{"compound": "a-InGaZnO₄", "system": "O atom (bonded to 2 In, 1 Ga and 1 Zn; 2.99 Å from the defect) at an O vacancy with one H 4.0 Å away (charge -1; as H on metal; the missing O was bonded to 1 In, 1 Ga and 1 Zn; the metals nearest to the vacant site are Ga at 1.4 Å, In at 1.7 Å, Zn at 2.2 Å, Zn at 3.3 Å and In at 3.5 Å)", "method": "HSE06 on r²SCAN geometries", "remark": "such values missed their lab check; a learned potential made the glass; metals trap two of the electrons, and in HSE06 such forms are almost never as stable as charge +1", "¹⁷O quadrupole coupling C_Q (eQV_zz/h) [MHz]": -1.48}